Task: estimate the r²SCAN result for cubic Co4CuS8 (F-43m).
Answer: volume-normalized absorption cross section of a small nanosphere in water (400–700 nm) 16 μm²/μm³ and volume-normalized absorption cross section of a small nanosphere in water (700–1350 nm) 9.4 μm²/μm³